Formula, Symmetry, Theory, Remark, Magnetization M [Bohr magnetons per atom]
orthorhombic Y2InSbO7, "Imma, No. 74", r²SCAN, -, 0.00
tetragonal Ca2BeH2F4, "I-42m, No. 121", r2SCAN+rVV10, -, 0.00
orthorhombic CdTa2O6 (cadmium metatantalate), "Pmn21, No. 31", r2SCANh, -, 0.00
rhombohedral CsK8Br, "R-3m, No. 166", r²SCAN, -, 0.00
rhombohedral Cs6Sn43H6, "R32, No. 155", r²SCAN, -, 0.00
Hg3Zn3Se2S4, P-4m2, r²SCAN, -, 0.00
orthorhombic CrTaO4 (chromium tantalate), "Pmc21, No. 26", r2SCAN+U, the magnetic order is undecided, 0.50
monoclinic Tb3Ge2ReO12, "C2/c, No. 15", r²SCAN, 4f moments left out, 0.00
KInBr2, Cmcm, HSE06+D3, -, 0.00
tetragonal PdCdAs, "I4/mmm, No. 139", r²SCAN, -, 0.00
trigonal ThS2 (thorium disulfide), "P-3m1, No. 164", HSE06+D3, -, 0.00
MgZnBr4, P2/m, r²SCAN, -, 0.00